A neutral scandium vacancy (14-fold site) in tetragonal Sn2Sc5Sb (I4/mcm) (32-atom host supercell, chemical potentials taken from the elemental phases) was studied in hybrid DFT (HSE06) (remark: doubtful: it includes the strain energy of another functional's geometry), where its ΔE_f equals 1.59 eV. The (100) surface of La3Pd (Pnma) (10.8 Å film) was studied in hybrid DFT (HSE06), where its mean density of states in a window of roughly ±0.2 eV centred on E_F equals 1.006 states/eV per atom. monoclinic TaHf5C6 (C2/m) was studied in DFT (r2SCAN), where its V/N equals 12.2 Å³ per atom. an orthorhombic GaZn3Cu(0 1 0) slab (Cmcm) (11.5 Å thick) was studied in hybrid DFT (HSE06), where its theoretical bandgap energy equals 0.00 eV. A cadmium-on-indium substitution (13-fold site) in rhombohedral Sn6GaIn8 (R-3) (1 out of 16) was studied in SCAN+rVV10 (remark: doubtful: it includes the strain energy of another functional's geometry), where its energy of substitution equals 0.30 eV. An iron-on-platinum substitution in tetragonal PtK3H5 (P4/mbm) (1 out of 4) was studied in DFT (r2SCAN), where its energy of substitution equals 2.96 eV. Ba2PtAuAl4 (Amm2) was studied in DFT (r2SCAN), where its heat of formation equals -0.72 eV per atom. Se substituting for O in ScGeO (P4/nmm) (1 in 8) was studied in MACE-MPA-0 (machine-learned potential), where its energy of substitution equals 6.27 eV. Within DFT (PBEsol), orthorhombic PdKRbBr4 (Pmmm) is found to have a theoretical widest gap in the density of states around E_F of 1.255 eV and a theoretical highest occupied to lowest unoccupied eigenvalue gap of 1.255 eV. orthorhombic Pd2LaSrAs2 (Imm2) was studied in vdW-DF (remark: doubtful: it includes the strain energy of another functional's geometry), where its mixing energy relative to LaPdAs and SrPdAs in the P63/mmc structure equals -9.764 meV/atom. Within DFT (r2SCAN), a neutral In-on-As antisite (site 1 of 5) in In2Ga2BAs5 (Cm) (50-atom cell, from the pure elements) is found to have a ΔE_f of 1.56 eV. monoclinic AuKS3 (C2/c) was studied in hybrid DFT (HSE06), where its heat of formation equals -0.50 eV per atom. Within DFT (r2SCAN), a lead-on-niobium substitution in 1T-niobium diselenide (25% Pb doping) is found to have a mean density of states in a window of roughly ±0.4 eV centred on E_F of 0.359 states/eV per atom. A (110)-oriented film of MgCa2Ba (thickness ≈ 12 Å, indices referred to the ordered cell) was studied in DFT (r2SCAN), where its electron work function equals 2.66 eV. rhombohedral Cu2AuLa (R3m) was studied in DFT (PBEsol), where its mean density of states in a window of roughly ±0.2 eV centred on E_F equals 0.624 states/eV per atom, its average electron speed at the Fermi level equals 4.423 10⁵ m/s, its polycrystalline shear modulus in the Voigt-Reuss-Hill approximation equals 30.16 GPa, its polycrystalline Young's modulus (Hill) equals 81.49 GPa, its c11 equals 148.2 GPa and its c12 equals 71.96 GPa. a monoclinic Nb2AlTiC4(0 1 0) slab (C2/m) (6.2 Å thick) was studied in hybrid DFT (HSE06), where its mean density of states in a window of roughly ±0.2 eV centred on E_F equals 0.250 states/eV per atom.